First-principles data

r2SCAN+D3(BJ) gives NOCl (Tilden's reagent) (space group Pnma, no. 62) (at 1 GPa) a calculated energy gap of 1.9 eV.

PBEsol gives KRhGeS4 (space group Imma) an E<sub>onset</sub> (α = 10 μm⁻¹) of 1.593 eV, a reflectance at 589 nm of 39.26 %, a n(589 nm) of 3.993, an absorption index k at 589 nm of 1.168, a n(193 nm) of 1.691 and an absorption index k at 193 nm of 1.815.